Computed values

Formula  Space group  System  Theory  Remark  Computed lowest direct bandgap [eV]  measured
rhombohedral ScCl3 (scandium chloride)  R-3, No. 148  biaxial ε∥ = +3%, (0001) plane  HSE06+D3(BJ)  -  5.378  -
rhombohedral Cd3 Mg1 Se7 Zn3  R3m, No. 160  biaxial ε∥ = +3%, (0001) plane  LDA  -  0.832  -
monoclinic C1 Si9  Cm, No. 8  constrained to the Ge9C lattice  r2SCAN  doubtful: the gap is so narrow that the bands may be crossed or inverted  0.438  -
orthorhombic Ge3 O8 Si1  Cmmm, No. 65  -  TASK  -  3.937  -
SnSiO4  Cmmm  +0.5% biaxial strain in the (010) plane  PBE  -  1.763  -
hexagonal Sc2O3 (scandium oxide)  P6/mmm, No. 191  constrained to the Y2O3 lattice  HSE06  -  3.237  unstrained Sc2O3 (bixbyite, Ia-3): band gap 6.3 eV
tetragonal perovskite lead titanate  -  -  PBE  -  2.884  -
cubic K3As (potassium arsenide)  Fm-3m, No. 225  biaxial ε∥ = +1%, (110) plane  GLLB-SC  -  2.785  -
rhombohedral Ga1 In1 O3  R-3, No. 148  pressure: 8 GPa  GLLB-SC  -  4.222  Ga1 In1 O3 (β-Ga2O3 type, C2/m) at ambient pressure: band gap 3.3 eV (approximate)
orthorhombic Nb1 O10 Ta3  Amm2, No. 38  -  PBE0@PBE  -  5.344  -
cubic Ge1 Mg1 Sr1  F-43m, No. 216  constrained to the CaMgGe lattice  GW (G0W0 from PBE)  -  1.201  -
trigonal Mg1 S1 Se1 Zn1  P3m1, No. 156  -  vdW-DF-cx  -  2.076  -